Simulation summary

r2SCAN run on AgScV2Te4 (P21/m) finished: net moment = 0.00 μB/atom